Calculated properties

Crystal, Symmetry, System, Method, Remark, Result, observed
PdAuAgIn, I-4m2, -, DFT-PBEsol, -, density of states within about 0.4 eV of the Fermi energy 0.356 states/eV per atom, -
In2PSb, Cm, -, DFT-PBEsol, -, VRH shear modulus G 25.13 GPa; isotropic Young's modulus in the Voigt–Reuss–Hill (VRH) scheme 65.04 GPa; Poisson's ratio (Hill) 0.294; Vickers hardness HV from an empirical formula 3.795 GPa; polycrystalline longitudinal elastic wave velocity vl 4.012 km s⁻¹; vt (polycrystal) 2.167 km s⁻¹, -
rhombohedral bismuth telluride, -, "Se atom occupying a Bi lattice site, 7.14% Se", DFT-HSE06, -, calculated widest DOS gap near the Fermi level EF 0.983 eV; calculated HOMO-LUMO gap 0.000 eV, undoped Bi2Te3 (R-3m): band gap = 0.15 eV (300 K)
Ca2MgAg4Al3, P-4m2, "Ti atom occupying a Ca lattice site, 12.5% Ti", DFT-PBEsol, doubtful: the result may have an error that comes from the set-up or the analysis, "doped-site bond distance d_avg, averaged over the 16 nearest neighbours 3.239 Å", -